First-principles data

Within HSE06, the MgCdSSe (010) surface in Pmc2_1 (21.5 Å film) is found to have a calculated bandgap of 2.68 eV.
the Zr2TiAl3 (10-10) surface in P6_3/mmc (14.0 Å film) was studied in BEEF-vdW, where its calculated bandgap equals 0.00 eV.
the SrAuP (010) surface in Cmc2_1 (11.5 Å film) was studied in HSE06, where its calculated bandgap equals 0.59 eV.
the Y2SnN (11-20) surface in R-3m (7.0 Å film) was studied in mBEEF, where its calculated bandgap equals 0.00 eV.
the SrScP (100) surface in P4/nmm (16.6 Å film) was studied in HSE06, where its calculated bandgap equals 0.00 eV.
AgSO4 in I-4 was studied in HSE06, where its calculated bandgap equals 0.00 eV.
Within BLYP, the MgV2Ir3 (110) surface in P4/mmm (9.9 Å film) is found to have a calculated bandgap of 0.00 eV.
Within HSEsol, the (110) surface of ZrRuIrAl in F-43m (4.4 Å film) is found to have a calculated bandgap of 0.00 eV.
the PtAg (010) surface in Pmmn (7.1 Å film) was studied in HSE06, where its calculated bandgap equals 0.00 eV.
the CoPt2Ni3 (10-10) surface in P-3m1 (9.1 Å film) was studied in HSE06, where its calculated bandgap equals 0.00 eV.
the Hf2FeIn (110) surface in P4/mmm (6.4 Å film) was studied in HSE06, where its calculated bandgap equals 0.00 eV.
A (001) film of IrPt (about 8 Å thick, with Ni for the outermost Ir) was studied in HISS, where its calculated bandgap equals 0.00 eV.
Within r²SCAN, Hf2TiSiGe in Pmc2_1 is found to have a calculated bandgap of 0.00 eV.
Within HSE12, the Pd3Te2 (010) surface in Ibam (21.9 Å film) is found to have a calculated bandgap of 0.00 eV.
Within HISS+SOC, the MgPb4Se5 (100) surface in C2/m (18.3 Å film) is found to have a calculated bandgap of 0.95 eV.
the Hf2NiZnN (100) surface in P4/nmm (8.5 Å film) was studied in HSE12, where its calculated bandgap equals 0.00 eV.